{"formula": "4H-SiC", "case": "S_C center, 4H polytype, charge +1, spin 1/2, on the hexagonal site of C, about Cs symmetry, nucleus: Si with 4 C at 1.87 to 1.89 Å, 3.12 Å from the atom with the most spin, mean of 2 alike", "xc": "r2SCAN on HSE06 geometries", "net spin on the atom (in its Voronoi cell) [electrons]": 0.015}
{"formula": "sinoite (Si2N2O)", "case": "C_N-C_N complex, charge -1, spin 1/2, about C1 symmetry, nucleus: Si with 1 O at 1.64 Å, 2 N at 1.74 to 1.75 Å and 1 C at 1.76 Å, 4.47 Å from the atom with the most spin", "xc": "r2SCAN on HSE06 geometries", "net spin on the atom (in its Voronoi cell) [electrons]": 0.018}